DFT results

At the r²SCAN, for the best-conducting or the mean polarisation level, Sc<sub>3</sub>S<sub>4</sub> (space group R3m, rhombohedral) shows a photon energy at which the interband ε<sub>2</sub> reaches 1 for the best-conducting or the mean polarization of 0.67 eV.
According to r2SCAN, the Ga<sub>4</sub>TiO<sub>8</sub>(20-1) surface (space group C2/m, monoclinic) has a surface energy σ of 0.8 J/m².
According to r2SCAN, Th<sub>6</sub>MnHg<sub>2</sub> (space group P-62m, hexagonal) has a modulus of rigidity (G) of 24 GPa and an E-modulus of 63 GPa.
At the G₀W₀@r²SCAN level, Sc<sub>2</sub>GeTe<sub>4</sub> (space group P2/m, monoclinic) shows a theoretical minimum direct gap minus fundamental gap from G0W0, excluding exciton binding of 0.00 eV.